[ωB97X-D3(BJ)] gaseous TeH(OtBu)⁻, doublet, anion of: (tert-butoxo)hydridotellurium: Te–H interatomic distance (central atom to ligand) = 1.654 angstrom, distance between the tellurium and oxygen atoms = 2.467 angstrom, H-Te-O bond angle = 81 °
[r2SCAN+rVV10] otherwise clean Ge(001)-2×1, reaction GaCH3* → Ga* + CH3* (decomposition of an adsorbed fragment; the group's CH3 moves to a surface Ge atom that is three or more bonds from its site) bridging neighbouring atoms of two dimers in one row (Ge and Ge), 2.56 nm² cell: ZPE contribution to the activation energy = -0.02 eV, difference in zero-point energy between products and reactants (products minus reactants) = 0.02 eV
[r2SCAN+rVV10 on r2SCAN geometries] reconstructed, unterminated β-Si3N4(0001) slab, one impact of a neutral 25 eV Ne atom, incident along the normal, aimed at a point 0.1 Å from the highest Si atom, on a line that passes 0.10 Å from Si 0.6 Å below the top and 1.66 Å from N at the top, slab at 0 K, at the moment of the greatest force on the projectile (remark: not checked against measurements; one trajectory, not a mean): potential energy with respect to the substrate at rest and the projectile at infinite separation = 16.54 eV
[rev-vdW-DF2] amorphous SiO2 slab bearing 4.1 OH per square nanometer of surface, band of the umbrella of CH3 bonded to C (mixed with the wag of CH2 bonded to C and O; 2 modes per cell) at the reacting site after the step O-H* + SiMe3(OEt) → O-SiMe2(OEt)* + CH4, A_cell = 1.5 nm² (remark: not checked against measurements; one small patch, and a learned potential made the glass; the product may have lower forms): IR band intensity per simulation cell (electric field along the surface normal) = 1.2 km/mol
[transition-state theory on r2SCAN+rVV10] otherwise clean InN(10-10), reaction Al(CH3)2* → AlCH3* + CH3* (decomposition of an adsorbed fragment; the group's CH3 moves to a surface In atom that is three or more bonds from its site, and its Al atom bonds to a surface N atom that is two bonds from its site) at two bonded surface atoms (In-H and N-Al(CH3)2), 1.61 nm² cell (remark: this method missed its lab check on barriers): log10(k/s⁻¹) from an intermediate at 400 °C = 11.4, log10(k/s⁻¹) from an intermediate at 550 °C = 11.6, log10(k/s⁻¹) from an intermediate at 700 °C = 11.8
[r2SCAN on HSE06 geometries] β-Ga2O3 (space group C2/m), Fe on Ga's site next to Si on Ga's site, charge +1, spin 5/2, on the Ga site with 4 O at a mean 1.84 Å and the Ga site with 6 O at a mean 2.00 Å, about Cs symmetry, nucleus: O with 2 Ga at 1.84 Å and 1 Fe at 1.96 Å, 1.96 Å from the atom with the most spin: e²qQ/h for ¹⁷O = 5.55 MHz, net spin within the atom's Voronoi cell = 0.133 electrons
[r2SCAN+rVV10] HfO2(-111) (monoclinic, fluorinated surface, 18.3 F/nm²), reaction Hf* + 4 F* + Si(CH3)3(OCH3)(g) → Hf vacancy + HfF3(OCH3)(g) + SiF(CH3)3(g) at a top Hf atom (originally bonded to 6 F; already out on the surface, 6.3 Å from its lattice site), surface: rebuilt, cell area: 1.31 nm² (remark: this method missed its lab check on which materials etch; the surface has many rebuilt forms, and lower ones may exist; the surface is metastable, as it has a lower form): energy of the overall reaction per atom removed = 2.41 eV
[DD-PBE0 on HSE06 geometries] hafnon (HfO4Si), pair made of H in an interstitial position and La incorporated on the Hf sublattice, charge -1, spin 1/2, about C1 symmetry, nucleus: O with 1 Si at 1.64 Å and 2 Hf at 2.12 to 2.20 Å, 2.14 Å from the atom with the most spin (remark: this charge is never the stable one): ¹⁷O Fermi contact term = -26.5 MHz, ¹⁷O dipolar hyperfine coupling T (A∥ = a_iso + 2T) = -8.18 MHz, e²qQ/h for ¹⁷O = 2.83 MHz, net spin within the atom's Voronoi cell = 0.044 electrons
[r2SCAN on HSE06 geometries] C (space group Fd-3m), pair made of substitutional B and substitutional Al, charge -1, spin 1/2, about C3v symmetry, nucleus: B with 3 C at 1.54 Å and 1 Al at 1.86 Å, part of the defect and with the most spin (remark: in a test radical the isotropic part was over 25% off the all-electron value): isotropic component of the boron-11 hyperfine interaction = 68.7 MHz, dipolar hyperfine coupling T of ¹¹B (A∥ = a_iso + 2T) = 43.9 MHz
[HSE] GaAl7N8 (space group Cm), Li on Ga's site, an ordered alloy: free-to-bound emission linewidth at room temperature (electron capture in charge state -1) = 0.62 eV
[HSE] rutile (O2Ti), Pd incorporated on the Ti sublattice, charge +1, spin 1/2, about C1 symmetry, nucleus: Ti with 6 O at 1.89 to 2.04 Å, 4.57 Å from the atom with the most spin (remark: hardly checked against measurements for such a metal; a lower, rearranged state exists): isotropic HFCC of titanium-47 = -0.37 MHz, dipolar hyperfine constant T for ⁴⁷Ti (A∥ = a_iso + 2T) = -0.14 MHz
[r2SCAN-D4//rev-vdW-DF2] sublimation reaction 2 BiF5(s) → Bi2F10(g), chain structure, space group I4/m, 1 formula unit per primitive cell (remark: the same calculation in rev-vdW-DF2 missed its lab check on differences between like compounds; the crystal's bond lengths may be wrong, to judge by measurements): static sublimation energy without vibrational contributions = 111.6 kJ/mol, enthalpy of sublimation at 298 K = 106.9 kJ/mol
[collision-limit rate theory on ωB97M-V//ωB97X-D3(BJ)] exchange reaction HfH2I2(g) + AlH3(g) → HfH3I(g) + AlH2I(g) (remark: not checked against measurements; no saddle was found, and the real rate may be far lower; the pair may be trapped as a complex): upper limit to log₁₀ k at 100 °C (high-pressure limit, k in cm³ molecule⁻¹ s⁻¹) = -15.6, upper limit to log₁₀ k at 200 °C (high-pressure limit, k in cm³ molecule⁻¹ s⁻¹) = -14.1, upper limit to log₁₀ k at 300 °C (high-pressure limit, k in cm³ molecule⁻¹ s⁻¹) = -13.1, upper limit to log₁₀ k at 400 °C (high-pressure limit, k in cm³ molecule⁻¹ s⁻¹) = -12.4
[optB88-vdW//rev-vdW-DF2] reaction AlCl3* → AlCl2* + Cl* on Al/Sc-terminated Al3Sc(111) precovered with 2.5 (MeCp) per nm², lateral cell area: 2.03 nm² (remark: the same calculation in rev-vdW-DF2 missed its lab check on clean surfaces' barriers; the saddle has no imaginary mode on a rigid slab; the surface itself rearranges; the layer rearranges into a higher form than its reference, and a lower one may exist; may include a further rebuilding of the surface): TS energy vs. gas-phase reactant = -1.41 eV
[rev-vdW-DF2] elementary step H2O* → OH* + H* on PF3-covered Rh(111) with 3.0 preadsorbed PF3 per nm², lateral cell area: 1.01 nm² (remark: this method missed its lab check on clean surfaces' barriers): activation energy from the adsorbed reactant = 1.02 eV, E_TS − E(separately adsorbed products) = 0.97 eV, TS energy vs. gas-phase reactant = 0.44 eV, difference in gas-referenced transition-state energy between the covered and clean surfaces (covered − clean) = 0.02 eV
[r2SCAN+rVV10] pristine hexagonal La2O3(0001), surface O atom (bonded to 3 La, and to Si of the adsorbate; 0.6 Å above the adsorbate-free surface's top heavy atom) beside reacted SiCl4 (split into Cl3Si (on La and O) and Cl (on La)), at a coverage of 0.83/nm² (remark: other products may be lower): shortest O–La bond length = 2.65 angstrom, length of the longest oxygen–lanthanum bond = 2.66 angstrom, oxygen–silicon bond distance to the adsorbate = 1.59 angstrom